Simulation summary

amorphous InGaZnO_x (In/Ga/Zn molar ratio 10/1/1), O atom (neighbours Ga at 1.87 Å (which has 4 O), Zn at 2.07 Å (5 O), In at 2.18 Å (5 O), In at 2.18 Å (6 O)), defect-free, quenched sample 5, 1 eV broadening, energy scale calibrated to ZnO's measured peak | r2SCAN with half a core hole (remark: not checked against measurements; a learned potential made the glass) | O K-edge XAS peak cross-section (1st of 3 peaks): 1.24 Mb | O K-edge XANES peak height (absolute cross section, 2nd of 3 peaks): 0.45 Mb | O K-edge XAS peak height (absolute cross section, 3rd of 3 peaks): 0.47 Mb
amorphous InGaZnO_x (In/Ga/Zn molar ratio 5/1/6), O atom (neighbours Zn at 2.03 Å (which has 5 O), In at 2.15 Å (5 O), In at 2.16 Å (6 O), In at 2.21 Å (5 O)), defect-free, quenched sample 5, 1 eV broadening, energy scale calibrated to ZnO's measured peak | LAK with a full core hole on r2SCAN geometries (remark: not checked against measurements; a learned potential made the glass) | O K-edge XAS peak cross-section (1st of 4 peaks): 0.85 Mb | O K-edge XANES peak height (absolute cross section, 2nd of 4 peaks): 0.81 Mb | O K-edge XAS peak height (absolute cross section, 3rd of 4 peaks): 0.65 Mb | O K-edge XAS peak cross-section (peak 4 of 4): 0.36 Mb
a-In-Ga-O (cation ratio In:Ga = 1:5), O atom (neighbours Ga at 1.87 Å (which has 4 O), Ga at 1.89 Å (4 O), In at 2.11 Å (5 O); 2.23 Å from the defect) at an O vacancy (charge 0; the missing O was bonded to 3 Ga; nearest metals Ga at 1.5 Å, Ga at 1.6 Å, Ga at 2.3 Å, In at 3.1 Å and Ga at 3.4 Å), 1 eV broadening, energy scale calibrated to ZnO's measured peak | r2SCAN with half a core hole (remark: not checked against measurements; a learned potential made the glass) | O K-edge XAS peak cross-section (1st of 3 peaks): 0.89 Mb | O K-edge XANES peak height (absolute cross section, 2nd of 3 peaks): 1.18 Mb | O K-edge XAS peak height (absolute cross section, 3rd of 3 peaks): 0.62 Mb
amorphous Ga-Zn oxide (Ga:Zn = 2:1), O atom (neighbours Ga at 1.85 Å (which has 4 O), Ga at 1.91 Å (4 O), Zn at 2.07 Å (4 O), Zn at 2.36 Å (5 O)), defect-free, quenched sample 3, 1 eV broadening, energy scale calibrated to ZnO's measured peak | r2SCAN with half a core hole (remark: not checked against measurements; a learned potential made the glass) | O K-edge XAS peak cross-section (1st of 2 peaks): 1.41 Mb | O K-edge XANES peak height (absolute cross section, 2nd of 2 peaks): 0.57 Mb
a-InGaZnO4 model prepared by cooling at 3 K/ps, O atom (neighbours Ga at 1.87 Å (which has 4 O), Ga at 1.88 Å (4 O), In at 2.21 Å (5 O)), defect-free, quenched sample 6, 1 eV broadening, energy scale calibrated to ZnO's measured peak | r2SCAN with half a core hole (remark: not checked against measurements; a learned potential made the glass) | O K-edge XAS peak cross-section (1st of 2 peaks): 1.01 Mb | O K-edge XANES peak height (absolute cross section, 2nd of 2 peaks): 1.25 Mb
a-In-Zn-O (cation ratio In:Zn = 1:1), O atom (neighbours Zn at 2.03 Å (which has 4 O), In at 2.10 Å (5 O), Zn at 2.10 Å (4 O), In at 2.20 Å (5 O)), defect-free, quenched sample 7, 1 eV broadening, energy scale calibrated to ZnO's measured peak | r2SCAN with half a core hole (remark: not checked against measurements; a learned potential made the glass) | O K-edge XAS peak cross-section (1st of 4 peaks): 0.94 Mb | O K-edge XANES peak height (absolute cross section, 2nd of 4 peaks): 0.97 Mb | O K-edge XAS peak height (absolute cross section, 3rd of 4 peaks): 0.75 Mb | O K-edge XAS peak cross-section (peak 4 of 4): 0.55 Mb
a-In-Zn-O (cation ratio In:Zn = 1:5), O atom (of a hydroxyl; neighbours Zn at 1.99 Å (which has 4 O), Zn at 2.15 Å (4 O), Zn at 2.18 Å (5 O); H at 0.997 Å; 1.0 Å from the defect) at interstitial H (charge +1; as a hydroxyl; nearest metals Zn at 2.2 Å, Zn at 2.4 Å, Zn at 2.6 Å, Zn at 2.7 Å and In at 2.8 Å), 1 eV broadening, energy scale calibrated to ZnO's measured peak | r2SCAN with half a core hole (remark: not checked against measurements; a learned potential made the glass) | O K-edge XAS peak cross-section (1st of 2 peaks): 1.19 Mb | O K-edge XANES peak height (absolute cross section, 2nd of 2 peaks): 1.28 Mb
a-In-Zn-O (cation ratio In:Zn = 2:1), O atom (neighbours In at 2.15 Å (which has 6 O), In at 2.17 Å (5 O), In at 2.28 Å (6 O), In at 2.37 Å (5 O); 2.5 Å from the defect) at an O vacancy (charge +2; the missing O was bonded to 3 In; nearest metals In at 2.3 Å, In at 2.7 Å, In at 2.8 Å, Zn at 2.9 Å and Zn at 3.0 Å), 1 eV broadening, energy scale calibrated to ZnO's measured peak | r2SCAN with a full core hole (remark: not checked against measurements; a learned potential made the glass; includes a lasting rearrangement of the glass) | O K-edge XAS peak cross-section (1st of 3 peaks): 0.93 Mb | O K-edge XANES peak height (absolute cross section, 2nd of 3 peaks): 0.66 Mb | O K-edge XAS peak height (absolute cross section, 3rd of 3 peaks): 0.81 Mb
amorphous In-Ga-Zn oxide (In:Ga:Zn = 3:2:1), O atom (neighbours Ga at 1.93 Å (which has 4 O), In at 2.04 Å (4 O), In at 2.20 Å (5 O), In at 2.50 Å (5 O); 2.03 Å from the defect) at an O vacancy (charge +2; the missing O was bonded to 1 In, 1 Ga and 1 Zn; nearest metals Ga at 2.1 Å, Zn at 2.1 Å, In at 2.2 Å, Ga at 3.1 Å and Ga at 3.3 Å), 1 eV broadening, energy scale calibrated to ZnO's measured peak | r2SCAN with a full core hole (remark: not checked against measurements; a learned potential made the glass) | O K-edge XAS peak cross-section (1st of 2 peaks): 1.46 Mb | O K-edge XANES peak height (absolute cross section, 2nd of 2 peaks): 0.63 Mb
amorphous InGaZnO_x (In/Ga/Zn molar ratio 1/3/6), mean spectrum of 8 random O atoms, defect-free, quenched sample 5, 1 eV broadening, energy scale calibrated to ZnO's measured peak | LAK with a full core hole on r2SCAN geometries (remark: not checked against measurements; a learned potential made the glass) | O K-edge XANES peak cross-section (only peak): 0.96 Mb
a-In-Ga-O (cation ratio In:Ga = 1:1), O atom (of a hydroxyl; neighbours Ga at 1.95 Å (which has 5 O), In at 2.16 Å (5 O); H at 0.975 Å; 0.98 Å from the defect) at interstitial H (charge +1; as a hydroxyl; nearest metals Ga at 2.4 Å, Ga at 2.4 Å, In at 2.8 Å, In at 2.9 Å and Ga at 3.0 Å), 1 eV broadening, energy scale calibrated to ZnO's measured peak | r2SCAN with a full core hole (remark: not checked against measurements; a learned potential made the glass; includes a lasting rearrangement of the glass) | O K-edge XAS peak cross-section (1st of 2 peaks): 0.98 Mb | O K-edge XANES peak height (absolute cross section, 2nd of 2 peaks): 1.24 Mb
a-In-Zn-O (cation ratio In:Zn = 1:3), O atom (neighbours Zn at 1.90 Å (which has 4 O), Zn at 1.92 Å (4 O), Zn at 2.01 Å (4 O), Zn at 2.06 Å (5 O)), defect-free, quenched sample 5, 1 eV broadening, energy scale calibrated to ZnO's measured peak | LAK with a full core hole on r2SCAN geometries (remark: not checked against measurements; a learned potential made the glass) | O K-edge XAS peak cross-section (1st of 3 peaks): 1.23 Mb | O K-edge XANES peak height (absolute cross section, 2nd of 3 peaks): 0.56 Mb | O K-edge XAS peak height (absolute cross section, 3rd of 3 peaks): 0.48 Mb
amorphous InGaZnO_x (In/Ga/Zn molar ratio 2/1/2), O atom (neighbours Zn at 2.01 Å (which has 4 O), In at 2.10 Å (4 O), In at 2.23 Å (5 O), In at 2.28 Å (6 O)), defect-free, quenched sample 6, 1 eV broadening, energy scale calibrated to ZnO's measured peak | r2SCAN with half a core hole (remark: not checked against measurements; a learned potential made the glass) | O K-edge XAS peak cross-section (1st of 3 peaks): 1.23 Mb | O K-edge XANES peak height (absolute cross section, 2nd of 3 peaks): 0.93 Mb | O K-edge XAS peak height (absolute cross section, 3rd of 3 peaks): 0.58 Mb
amorphous In-Zn oxide (In:Zn = 1:2), O atom (neighbours Zn at 2.00 Å (which has 4 O), In at 2.13 Å (5 O), In at 2.19 Å (6 O), In at 2.20 Å (5 O)), defect-free, quenched sample 4, 1 eV broadening, energy scale calibrated to ZnO's measured peak | LAK with a full core hole on r2SCAN geometries (remark: not checked against measurements; a learned potential made the glass) | O K-edge XAS peak cross-section (1st of 3 peaks): 1.14 Mb | O K-edge XANES peak height (absolute cross section, 2nd of 3 peaks): 0.65 Mb | O K-edge XAS peak height (absolute cross section, 3rd of 3 peaks): 0.65 Mb
a-Ga-Zn-O (cation ratio Ga:Zn = 5:1), O atom (neighbours Ga at 1.87 Å (which has 4 O), Ga at 1.95 Å (5 O), Ga at 2.02 Å (5 O)), defect-free, quenched sample 8, 1 eV broadening, energy scale calibrated to ZnO's measured peak | LAK with a full core hole on r2SCAN geometries (remark: not checked against measurements; a learned potential made the glass) | O K-edge XAS peak cross-section (1st of 4 peaks): 1.44 Mb | O K-edge XANES peak height (absolute cross section, 2nd of 4 peaks): 0.67 Mb | O K-edge XAS peak height (absolute cross section, 3rd of 4 peaks): 0.55 Mb | O K-edge XAS peak cross-section (peak 4 of 4): 0.47 Mb
amorphous Ga-Zn oxide (Ga:Zn = 1:1), O atom (of a hydroxyl; neighbours Zn at 1.94 Å (which has 4 O), Zn at 2.08 Å (4 O), Zn at 2.20 Å (4 O); H at 0.968 Å; 0.97 Å from the defect) at interstitial H (charge +1; as a hydroxyl; nearest metals Zn at 2.3 Å, Zn at 2.4 Å, Zn at 2.4 Å, Zn at 2.6 Å and Ga at 3.6 Å), 1 eV broadening, energy scale calibrated to ZnO's measured peak | r2SCAN with half a core hole (remark: not checked against measurements; a learned potential made the glass) | O K-edge XAS peak cross-section (1st of 2 peaks): 1.75 Mb | O K-edge XANES peak height (absolute cross section, 2nd of 2 peaks): 0.77 Mb